Simulation summary

Task: estimate the DFT (PBEsol) result for GaN3Sc2 (space group P-3m1) (+1% (0001) biaxial strain, out-of-plane dimension fixed).
Answer: calculated minimum direct band gap 1.979 eV

Q: What does HSE06 hybrid DFT give for F2Ge (space group Pnma)?
A: The calculated minimum direct band gap is 5.380 eV.